Task: estimate the r²SCAN+rVV10 result for FrKAuSb (P21/m).
Answer: CBM effective mass 0.39 m0

Task: estimate the DFT-r2SCAN result for Zr2Al3C4 (P63/mmc).
Answer: reflectance (λ = 450 nm) 30 %, reflectance (λ = 550 nm) 33 %, reflectance (λ = 633 nm) 36 % and reflectance (λ = 650 nm) 37 %

Q: What does DFT-r2SCAN give for monoclinic YSc3Ni2 (#12)?
A: The Re(ε) at 633 nm is -0.13 and the dielectric loss factor ε″ at 633 nm wavelength is 16.

Task: estimate the DFT-r2SCAN result for orthorhombic Sr4N2F5 (#71).
Answer: average atomic basin volume of strontium from Bader analysis 17.4 Å³, average atomic basin volume of nitrogen from Bader analysis 14.5 Å³ and average atomic basin volume of fluorine from Bader analysis 17.7 Å³

Task: estimate the DFT-r2SCAN result for monoclinic Hf2TiNi2Pd2As4 (#6).
Answer: elastic constant C44 64.8 GPa, elastic constant C55 60.4 GPa, elastic constant C66 71.1 GPa, elastic constant C15 1.1 GPa, elastic constant C25 -1.1 GPa and elastic constant C35 -8.8 GPa

Task: estimate the DFT-r2SCAN result for tetragonal CoAl5 (#140) (remark: metallic, and in good metals electrons carry most of the heat).
Answer: electronic thermal conductivity κe at room temperature estimated using the Wiedemann-Franz law 19 W m⁻¹ K⁻¹, bulk/shear modulus ratio 1.94, longitudinal speed of sound 7.28 km s⁻¹, transverse wave speed cT 4.02 km s⁻¹, vm 4.48 km s⁻¹, Debye characteristic temperature 538 K and minimum lattice thermal conductivity κ_min 1.4 W m⁻¹ K⁻¹

Task: estimate the DFT-r2SCAN result for orthorhombic perovskite CdHfO3.
Answer: average atomic basin volume of cadmium from Bader analysis 14.2 Å³, average atomic basin volume of hafnium from Bader analysis 9.8 Å³ and average atomic basin volume of oxygen from Bader analysis 12.7 Å³

Task: estimate the DFT-r2SCAN result for cubic Y2CuAl (#225).
Answer: 400–700 nm absorption cross section per volume of a sphere in water in the small-particle limit 17 μm²/μm³ and 700–1350 nm absorption cross section per volume of a sphere in water in the small-particle limit 6.2 μm²/μm³

Task: estimate the r²SCAN+U result for FeRhNbO6 (P42nm).
Answer: total magnetic moment per atom 0.00 μ_B/atom

Task: estimate the DFT-r2SCAN result for tetragonal TaRhAuZn (#99).
Answer: calculated energy gap 0.00 eV

Q: What does DFT-r2SCAN give for Sr2RhIr3As4 (P-4m2)?
A: The nearest-neighbour bond length d(Ir–As) is 2.46 Å, the nearest-neighbour bond length d(Rh–As) is 2.55 Å and the nearest-neighbour bond length d(Sr–As) is 3.25 Å.

Task: estimate the DFT-r2SCAN result for trigonal Y2Au2GeSi (#156).
Answer: nearest-neighbour bond length d(Au–Si) 2.53 Å, nearest-neighbour bond length d(Au–Ge) 2.55 Å, nearest-neighbour bond length d(Y–Ge) 3.00 Å and nearest-neighbour bond length d(Y–Si) 3.03 Å

Q: What does DFT-r2SCAN give for YPdIn (Pnma)?
A: The L* value is 79, the CIELAB a* is 1, the CIE 1976 b* coordinate is 5 and the C* (CIELAB color) is 5.

Q: What does DFT-r2SCAN give for tetragonal Ti4Rh5Pt4 (#87)?
A: The bulk modulus B is 231 GPa.

Q: What does DFT-r2SCAN give for rhombohedral Ag(BF4)3 (#161)?
A: The E_above_hull is 55 meV atom⁻¹, the cohesive energy per atom is 4.48 eV per atom and the volumetric mass density is 2.88 g/cc.

Task: estimate the r²SCAN+rVV10 result for rhombohedral K3Pu3SnS8 (#166).
Answer: nearest-neighbour bond length d(Sn–S) 2.65 Å, nearest-neighbour bond length d(Pu–S) 2.78 Å and nearest-neighbour bond length d(K–S) 3.18 Å